compound	system	functional	remark	adsorption energy relative to the isolated gas-phase atom (positive = exothermic) [eV]
single Mg adatom on α-cristobalite SiO2(101) with 4.9 single silanols per nm²	unreacted on the surface	r2SCAN+rVV10	this method missed its lab check	0.19